lead bismuth indium sulfide (Pb2BiInS5) (space group Cmc2_1) was studied in hybrid DFT (HSE06), where its E_f equals -0.5 eV atom⁻¹. barium calcium cadmium arsenide (BaCaCdAs2) (space group Cmc2_1) (using the BaCaCdSb2 cell parameters) was studied in mBEEF, where its calculated minimum direct band gap equals 0.737 eV. Within PET-OMAD-S (machine-learned potential), VAgGa2 (space group P4/mmm) is found to have a mean atomic volume of 15 Å^3/atom. ordered CuBS0.5Te0.5Se (space group C2) was studied in DFT (PBEsol), where its B0 equals 100 GPa. Within DFT (PBEsol), ZnBa2SeO6 (space group Fm-3m) ((001) biaxial strain, ε = +2.4%) is found to have a calculated E_gap of 0.0 eV. sodium zinc arsenide (Na4ZnAs2) (space group R-3m) (-2.4% (0001) biaxial strain, out-of-plane dimension fixed) was studied in r2SCAN0, where its calculated minimum direct band gap equals 2.302 eV. Within DFT (r2SCAN), lead mercury sulfide (Pb3HgS4) (space group P4/mmm) is found to have a mean atomic volume of 25 Å^3/atom. SrGaN (space group P4/nmm) (-2% uniaxial strain along [100]) was studied in hybrid DFT (HSE06) (remark: without LO-TO splitting), where its highest phonon wavenumber at q = 0 (without LO–TO splitting) equals 718 cm^-1. Within MACE-MPA-0 (machine-learned potential), lanthanum iron carbide (LaFe2C2) (space group I4/mmm) is found to have an elastic constant C44 of 30.61 GPa, a ν (Hill average) of 0.327, a polycrystalline longitudinal sound velocity of 5.468 km/s, a transverse sound velocity vt of the polycrystalline aggregate of 2.772 km/s and a Debye temperature derived from elastic moduli of 399.7 K. iridium silicide (IrSi) (space group Pnma) (using the NiSi cell parameters) was studied in DFT (r2SCAN), where its average nearest-neighbor distance equals 2.290 Å and its Ir-site bond length averaged over the 10 nearest neighbours equals 2.475 Å. Within DFT (PBEsol), zinc-blende AlP (space group F-43m) is found to have a mean atomic volume of 20 Å^3/atom. ordered Na0.5Li0.5KS (space group C2) was studied in PET-OMAD-S (machine-learned potential), where its lowest ω_opt(Γ) (< 0 if imaginary) equals 57.63 cm^-1.